Task: estimate the PBE result for the (10-10) surface of wurtzite InP [P63mc] (3.6 Å film).
Answer: ⟨d_NN⟩ 2.515 Å, vertical distance between the film's topmost and bottommost nuclei 1.846 Å and smallest interatomic separation 2.515 Å